## Mg5Zn3 [P63/mcm]
GGA-PBEsol results
electronic density of states near the Fermi level (within about 0.4 eV): 0.353 states/eV per atom

## Nb4O5 [P42/nmc, #137], N dopant on an O site (N_{O}) (site 1 of 2), 10% N-doped
r²SCAN results
electronic density of states near the Fermi level (within about 0.4 eV): 0.345 states/eV per atom

## NiAl2O4 [Fd-3m], Sn substituting for Al, 1 in 16
GGA-PBEsol results
electronic density of states near the Fermi level (within about 0.4 eV): 0.420 states/eV per atom
electron spin polarization in an energy window around E_F: -99.92 %
net spin magnetization integrated over the cell: 15 Bohr magnetons
maximum local spin moment: 1.506 Bohr magnetons

## Ni2Ge [P-62m, #189], neutral missing Ni atom (V_{Ni}) (12-fold site), 27-atom simulation cell
SCAN+rVV10 results
electronic density of states near the Fermi level (within about 0.4 eV): 0.445 states/eV per atom

## Ca3Ag2Al9 [C2/m, #12], Sn dopant on an Al site (Sn_{Al}) (8-fold site), sublattice concentration 1/18
GGA-PBEsol results
electronic density of states near the Fermi level (within about 0.4 eV): 0.323 states/eV per atom

## NbW3S7Se [Cm, #8], neutral S self-interstitial (S_{i}), 24-atom simulation cell
r2SCAN+D3(BJ) results
remark: doubtful: the cells may differ in a second way, such as a distortion that only some of them made, so their differences needn't come from the stated change
electronic density of states near the Fermi level (within about 0.4 eV): 0.221 states/eV per atom

## Fe6PtPd [P4/mmm, #123], neutral missing Pd atom (V_{Pd}), 32-atom simulation cell
GGA-PBEsol results
electronic density of states near the Fermi level (within about 0.4 eV): 1.211 states/eV per atom
electron spin polarization in an energy window around E_F: -40.85 %
net spin magnetization integrated over the cell: 65.98 Bohr magnetons
maximum local spin moment: 2.692 Bohr magnetons

## CoFe [P-6m2], Ru substituting for Fe, 1 in 18
r2SCAN+rVV10 results
electronic density of states near the Fermi level (within about 0.4 eV): 0.986 states/eV per atom
electron spin polarization in an energy window around E_F: -70.33 %
maximum local spin moment: 2.817 Bohr magnetons